{"formula": "La2CuGaAl6", "sg": "P4mm", "xc": "r²SCAN", "closest Cu–Al contact distance [Å]": 2.43, "closest Ga–Al contact distance [Å]": 2.51, "closest La–Al contact distance [Å]": 3.23}
{"formula": "Zr₈Ru₃Zn", "sg": "P4/mmm", "xc": "r²SCAN", "E_form [eV atom⁻¹]": -0.39}
{"formula": "AgCuAsO₄", "sg": "I4̄", "xc": "r²SCAN", "splitting between the top valence band and the next same-spin band [eV]": 0.01}
{"formula": "Ni₉ZnAs₂", "sg": "I4/mmm", "xc": "r²SCAN", "magnitude of the As quadrupole coupling constant [MHz]": 3.48, "highest ν_NQR(As) [MHz]": 1.74}